| crystal | symmetry | system | theory | remark | electron effective mass [m₀] |
|---|---|---|---|---|---|
| Ge5SnN8 | Pm | +1% biaxial strain in the (100) plane | GGA-PBE | - | 0.19 |
| LiGaNCl | R3m | - | DFT-LDA | - | 0.24 |
| TlInSeTe | Ima2 | -2% biaxial strain in the (010) plane | GGA-PBE | - | 0.42 |
| Cs2LiSbI6 | Fm-3m | -1.5% biaxial strain in the (001) plane | r²SCAN | - | 0.36 |
| ScIn2BN4 | P3m1 | - | GGA-PBEsol | - | 0.13 |
| bismuth aluminum oxide (BiAlO3) | P63/mmc | - | GGA-PBE | - | 0.27 |
| scandium gallium magnesium oxide (ScGaMgO4) | R3m | +4.5% biaxial strain in the (10-10) plane, other dimensions held | GGA-PBE | - | 0.38 |
| AlGaB2As4 | P-42m | - | GGA-PBEsol | - | 0.37 |
| K3SbO3 | I-43m | - | GGA-PBEsol | - | 1.94 |
| magnesium aluminum hafnium oxide (MgAl2HfO6) | R32 | - | GGA-PBEsol | - | 0.48 |
| NaP2BiSe6 | P21 | -0.5% biaxial strain in the (001) plane | revPBE+D3(BJ) | - | 1.21 |
| HfZrO4 | Pc | -1.6% biaxial strain in the (001) plane | GGA-PBE | doubtful | 1.81 |
| Al2O3 | Pna21 | - | GGA-PBE | - | 0.37 |
| SnGeSi2O8 | Cmmm | -1.6% biaxial strain in the (001) plane | GGA-PBE | - | 0.29 |
| Ge2SeTe | Cm | +2% biaxial strain in the (010) plane | r²SCAN | - | 0.25 |
| cesium potassium indium iodide (Cs2KInI6) | Fm-3m | +1.2% biaxial strain in the (001) plane | r²SCAN | - | 0.38 |
| BaSrNI | R3m | - | WC | - | 0.53 |
| YAlO3 | R32 | -1.2% uniaxial strain along [1-100] | GGA-PBEsol | - | 0.49 |
| cadmium zinc telluride (CdZnTe2) | P-4m2 | +1.2% biaxial strain in the (110) plane | r²SCAN | - | 0.10 |
| BAlAsBi | P3m1 | - | PBE+D4 | doubtful: the gap is so narrow that the bands may be inverted | 0.05 |
| magnesium cadmium zinc oxide (MgCdZn2O4) | Pmm2 | - | DFT-LDA | - | 0.17 |
| scandium aluminum gallium oxide (Sc2AlGaO6) | R3 | - | GGA-PBE | - | 0.59 |
| InGa3O6 | Cm | +2% biaxial strain in the (010) plane, other dimensions held | GGA-PBEsol | - | 0.20 |
| Ag3Bi2SbS6 | P-3m1 | - | RPBE+D3 | - | 0.24 |